First-principles data

PBE+D3(BJ) predicts that a sheet of ScNbS2Se2 (C2/m) (2 layers) has a mean NN distance of 2.520 Å, a thickness between the outermost atoms of 9.377 Å and an average layer spacing d_avg of 6.089 Å.
LDA gives the (101) facet of cerium iron silicide CeFe2Si2 (I4/mmm) (10.9-Å-thick slab) (remark: doubtful) a mean NN distance of 2.356 Å, a z_max − z_min of the slab's atomic positions of 9.966 Å and a separation of the closest pair of atoms of 2.173 Å.